Calculated properties

HSE06 with spin-orbit coupling gives Ba1 F1 Sb1 Se2 (space group P4/nmm) an E_inv (HSE06, negative for inverted bands) of 4.03 eV, a bandgap calculated using HSE06 with SOC of 0.20 eV and a HSE06 topological band gap of 0.00 eV. HSE06 with spin-orbit coupling predicts that Ge1 Sb1 Te1 (space group C2/m) has an E_inv (HSE06, negative for inverted bands) of 0.04 eV, a bandgap calculated using HSE06 with SOC of 0.00 eV and a HSE06 topological band gap of 0.00 eV. HSE06 with spin-orbit coupling gives half-Heusler ScAuSn (space group F-43m) an E_inv (HSE06, negative for inverted bands) of 2.09 eV, a bandgap calculated using HSE06 with SOC of 0.16 eV and a HSE06 topological band gap of 0.00 eV. HSE06 with spin-orbit coupling predicts that As2 Au1 Na5 (space group P6_3/mmc) has an E_inv (HSE06, negative for inverted bands) of 0.99 eV, a bandgap calculated using HSE06 with SOC of 0.70 eV and a HSE06 topological band gap of 0.00 eV. HSE06 with spin-orbit coupling predicts that Cu1 Li3 S2 (space group Ibam) has an E_inv (HSE06, negative for inverted bands) of 3.11 eV, a bandgap calculated using HSE06 with SOC of 3.10 eV and a HSE06 topological band gap of 0.00 eV. HSE06 with spin-orbit coupling predicts that InAsSe (space group Pnma) has an E_inv (HSE06, negative for inverted bands) of 1.68 eV, a bandgap calculated using HSE06 with SOC of 1.16 eV and a HSE06 topological band gap of 0.00 eV. HSE06 with spin-orbit coupling gives β-AuSe an E_inv (HSE06, negative for inverted bands) of 1.24 eV, a bandgap calculated using HSE06 with SOC of 0.00 eV and a HSE06 topological band gap of 0.00 eV.